Simulation summary

| Compound | Space group | System | Method | Remark | Result |
|---|---|---|---|---|---|
| HfZrO4 | Pc | C on O's site next to La on Zr's site, an ordered alloy, in its lowest form at each charge | DFT-HSE06 | the supercell may bias an open shell's anisotropy; its two charges lie on unlike sites or axes; not checked against measurements | thermodynamic transition level ε(0/-1) relative to the valence band maximum at a hydrostatic volumetric strain of -1.5% 3.286 eV; thermodynamic transition level ε(0/-1) relative to the valence band maximum at a hydrostatic volumetric strain of +1.5% 3.263 eV; thermodynamic transition level ε(0/-1) relative to the valence band maximum under -2% biaxial strain in the (001) plane 3.198 eV; thermodynamic transition level ε(0/-1) relative to the valence band maximum, uniaxial stress along [100] giving -1% strain 3.264 eV |
| α-quartz SiO2 | P3221 | Zr on Si's site next to interstitial Li, in its lowest form at each charge | DFT-HSE06 | the supercell may bias an open shell's anisotropy; not checked against measurements | thermodynamic transition level ε(+1/0) relative to the valence band maximum at a hydrostatic volumetric strain of -1.5% 6.078 eV; thermodynamic transition level ε(+1/0) relative to the valence band maximum at a hydrostatic volumetric strain of +1.5% 5.916 eV; ε(+1/0) − E_VBM for the lowest-energy orientation under [100] uniaxial stress at -1% strain 6.069 eV; ε(+1/0) − E_VBM for the lowest-energy orientation under [100] uniaxial stress at +1% strain 5.911 eV |